r2SCAN meta-GGA predicts that Zr3Pd2NiAl3 in P-62m (-1% uniaxial strain along [11-20]) has a unit-cell parameter a of 7.048 Å, a c-axis length of 3.576 Å, a ρ$_{calc}$ of 6.781 g/cm3, an average nearest-neighbor distance of 2.631 Å, a minimum distance from Ni to its nearest neighbors of 2.461 Å and a d$_{max}$ from Ni to its first coordination shell of 2.468 Å.
r2SCAN meta-GGA gives Ti3CoPd2Ge3 in Amm2 a unit-cell parameter a of 3.729 Å, a b of 11.36 Å, a c-axis length of 6.321 Å, a ρ$_{calc}$ of 7.854 g/cm3, an average nearest-neighbor distance of 2.476 Å and a minimum distance from Ti to its nearest neighbors of 2.630 Å.
HSE06 hybrid DFT predicts that Cs$_{3}$Au$_{2}$I in C2/m (Immm-type ordering) has a unit-cell parameter a of 5.359 Å, a b of 7.621 Å, a c-axis length of 16.13 Å, a ρ$_{calc}$ of 4.636 g/cm3 and an average nearest-neighbor distance of 3.753 Å.
r2SCAN meta-GGA predicts that Ba$_{3}$NiN$_{2}$O in P4/mmm has a unit-cell parameter a of 4.047 Å, a c-axis length of 9.154 Å, a ρ$_{calc}$ of 5.701 g/cm3 and an average nearest-neighbor distance of 2.307 Å.